DFT results

## Ni4ZrHf [F-43m], neutral Ni on the Zr site (Ni_Zr), 24-atom simulation cell
r²SCAN+rVV10 results
density of states within about 0.4 eV of the Fermi level: 0.771 states/eV per atom

## Hg3Zn2Te5 [C2], (100) surface, 20.0 Å film
optB88-vdW results
surface energy: 0.47 J/m2

## Cs2GeI4 [I4/mmm], (100) face, film thickness 8.7 Å
HSEsol results
calculated band gap: 1.49 eV

## Si7C5Ge2 [Imm2], Sn at the Ge position (Sn_Ge), site fraction 1/4
DFT (LDA) results
remark: doubtful: it includes the strain energy of another functional's geometry
substitution energy: 1.23 eV

## Cd3Mg3Se2Te4 [P3m1]
r²SCANh results
calculated widest gap near the Fermi level: 1.963 eV
calculated gap between filled and empty levels: 1.963 eV

## 2H-Ge, substitutional Li impurity (Li_Ge), dopant: Li, 2.08%
GFN1-xTB (tight binding) results
calculated gap between filled and empty levels: 0.000 eV

## Ni2MnSc3 [P4/mmm], (110) face, film thickness 6.6 Å
DFT-PBEsol results
work function: 3.62 eV

## BiTi [P213]
DFT-r2SCAN results
density of states within about 0.4 eV of the Fermi level: 0.643 states/eV per atom

## Zn7S5Te2 [Cm], neutral Zn vacancy (V_Zn) (site 3 of 7), 28 atoms per supercell, pure elements as reference
r²SCAN-L results
remark: doubtful: it includes the strain energy of another functional's geometry
formation energy: 2.93 eV

## TaHfB4 [P6/mmm], neutral Ta on the Hf site (Ta_Hf), 54 atoms per supercell, pure elements as reference
DFT-PBEsol results
formation energy: 1.23 eV

## RuBa3N3 [P63/m], (0001) face, film thickness 8.2 Å
DFT-PBEsol results
surface energy: 0.57 J/m2

## TiV2C2 [Immm], (010) surface, 8.0 Å film
DFT-PBEsol results
surface energy: 2.47 J/m2

## NbW3S3Se5 [Pm], neutral S vacancy (site 3 of 3), 24-atom cell
optB88-vdW results
density of states within about 0.4 eV of the Fermi level: 0.315 states/eV per atom

## MnFe2Si [Fm-3m], Lu substituting for Mn, 1 in 8
MS-PBEl results
density of states within about 0.4 eV of the Fermi level: 0.461 states/eV per atom
spin polarisation near the Fermi level: 70.45 %
net spin moment of the cell: 19.99 μB
largest spin moment on one atom: 2.681 μB

## IrMgRbCl6 [P312]
DFT-HSE06 results
remark: doubtful
electron effective mass: 4.60 m_e

## Au2Sc2Mg [P4/mbm], (100) face, film thickness 11.5 Å
DFT-r2SCAN results
surface energy: 1.52 J/m2